r2SCAN+D3(BJ)-ATM gives Mo₃S₅Se in P3m1, #156 an orientationally averaged effective hole mass (harmonic average) of 0.910 m_0.

HSE03+SOC predicts that ordered Sr₀.₅Ca₀.₅TiO₃ in Imm2, #44 has a calculated energy band gap of 3.5 eV.

r2SCAN+D3(BJ)-ATM gives rhombohedral BiAlO3 in R3c a total (electronic + ionic) dielectric constant of 50. As measured, BiAlO3 (R3c) has a static permittivity of 94.2 (rhombohedral, ceramic, 298 K).

DFT-LDA predicts that monoclinic NbAlO₄ (+1% biaxial strain in the (001) plane) has a mean atomic volume of 12 Å³/atom.

MACE-MPA-0 (machine-learned potential) predicts that LiNaSO₄ in I4̄, #82 (on the lattice of NaLiSeO4) (remark: without LO-TO splitting) has a highest phonon wavenumber at q = 0 (without LO–TO splitting) of 1017 1/cm.

DFT (r2SCAN) gives AlGa₆Sb₇ in R3m, #160 (remark: without LO-TO splitting) a highest phonon wavenumber at q = 0 (without LO–TO splitting) of 326 1/cm.

DFT (r2SCAN) predicts that ordered Ta₀.₅Nb₀.₅Ni in P4/mmm, #123 has a density of 11.58 g/cm^3, a mean nearest-neighbor separation of 2.699 angstrom, a lattice constant a of 3.852 angstrom, a c-axis lattice parameter of 3.782 angstrom and a mean distance d_avg of the 12 nearest atoms from the Ni site of 2.707 angstrom.

hybrid DFT (HSE06) gives Pd₂Nb in Immm, #71 (at 4 GPa) a mean atomic volume of 15 Å³/atom.

DFT (PBEsol) gives PdFe₃C in Pm3̄m, #221 a mean atomic volume of 11 Å³/atom.

DFT (PBEsol) gives ZnLiSBr in P3m1, #156 a calculated energy band gap of 2.5 eV.

DFT (PBEsol) predicts that B₃N₂As in I4̄m2, #119 (remark: without LO-TO splitting) has a highest phonon wavenumber at q = 0 (without LO–TO splitting) of 989 1/cm.

DFT (r2SCAN) predicts that PtLi₂K₂O₄ in C2/m, #12 (-0.5% uniaxial strain along [001]) has a strain energy of 0.094 meV per atom and a σ (uniaxial, tension positive) of -0.500 GPa.

DFT-LDA predicts that Ti₂HfS₆ in P3̄1m, #162 has a mean atomic volume of 18 Å³/atom.

PET-OMat-S (machine-learned potential) gives W₃V₂CN₄ in P3m1, #156 a C44 of 170.2 GPa, a ν_VRH of 0.249, an isotropic aggregate VP of 7.155 km s⁻¹, an isotropic aggregate VS of 4.134 km s⁻¹ and a θD^el of 639.0 K.

hybrid DFT (HSE06) predicts that ordered Mn₂In₀.₅Al₀.₅ in Cmmm, #65 (remark: doubtful: it relaxed to a cell whose proportions differ from the given one's by over 8%) has a wavenumber of the lowest-lying optical phonon at the Brillouin zone centre (negative if imaginary) of -228.9 1/cm.

DFT (PBEsol) gives LuZrN2 in R-3m a calculated energy band gap of 0.0 eV.

PBE0-1/3 predicts that CsNdO2 in R-3m (at 4 GPa) has a net magnetization of 0.8 Bohr magnetons per atom.

rSCAN predicts that CuPd₂Mg₃ in P4/mmm, #123 has a density of electronic states g(E) within roughly 0.2 eV on either side of the Fermi level of 0.332 states/eV per atom.

hybrid DFT (HSE06) gives Ga₂Rh₃Y in P6/mmm, #191 a calculated energy band gap of 0.0 eV.

hybrid DFT (HSE06) gives YLa₂Sc in P4/mmm, #123 (remark: without LO-TO splitting) a highest phonon wavenumber at q = 0 (without LO–TO splitting) of 160 1/cm.

DFT (PBEsol) predicts that ordered LiCdP₀.₅As₀.₅ in R3m, #160 (remark: without LO-TO splitting) has a highest phonon wavenumber at q = 0 (without LO–TO splitting) of 315 1/cm.

DFT (r2SCAN) predicts that Cu₃Pt₂ in R3̄m, #166 (-2.4% biaxial strain in the (0001) plane) has a lattice constant a of 2.628 angstrom, a c-axis lattice parameter of 32.36 angstrom, a density of 14.95 g/cm^3, a mean nearest-neighbor separation of 2.574 angstrom, a shortest Pt–X distance (X in the first shell) of 2.628 angstrom and a distance from platinum to the furthest atom in its first coordination sphere of 2.681 angstrom.

PET-OMAD-S (machine-learned potential) gives In₆Ir in P4/mmm, #123 (-3% biaxial strain in the (001) plane, other dimensions held) (remark: without LO-TO splitting) a highest phonon wavenumber at q = 0 (without LO–TO splitting) of 187 1/cm.

DFT (r2SCAN) gives NbHfCo₄Si₄ in Cmmm, #65 a density of electronic states g(E) within roughly 0.4 eV on either side of the Fermi level of 0.479 states/eV per atom, a largest normal-mode wavenumber at the simulation cell's Brillouin-zone center of 546.7 1/cm and an energy relative to the composition-weighted average of Co₂HfSi₂ and Co₂NbSi₂ in their I4/mmm forms of 3.033 meV per atom.